First-principles data

We ran RPBE//rev-vdW-DF2 on HCOOH(a) → HCO(a) + OH(a) on Mo(110) precovered with 3.6 × 10¹⁴ PF₃/cm² (1.12 nm² cell) and found that its energy barrier for the surface reaction from the adsorbed initial state is 0.19 eV, its Ea,rev (from separately adsorbed products) is 1.89 eV and its transition-state energy relative to that on the clean surface, both referenced to the gas phase is -0.02 eV. When the reaction N2O* → N2* + O* on Ir(111) precovered with 2.9 PF3 per nm² (1.03 nm² cell) is calculated with optB88-vdW//rev-vdW-DF2 (remark: the same calculation in rev-vdW-DF2 missed its lab check on clean surfaces' barriers), the energy barrier for the surface reaction from the adsorbed initial state is 0.09 eV, the Ea,rev (from separately adsorbed products) is 2.29 eV, the saddle-point energy with respect to the gaseous reactant is -0.62 eV and the transition-state energy relative to that on the clean surface, both referenced to the gas phase is -0.04 eV.